DD-RSH-CAM predicts that α-P4S5 has a theoretical excess of the least direct gap over the band gap by DD-RSH-CAM of 0.05 eV.